Calculated properties

Sn2PtY6 in P-62m, hexagonal by DFT-r2SCAN => net spin magnetisation including spin-orbit coupling 3.22 μB per formula unit
Ba3LaSn2O9 in P-3m1 by DFT-r2SCAN => net spin magnetisation including spin-orbit coupling 0.99 μB per formula unit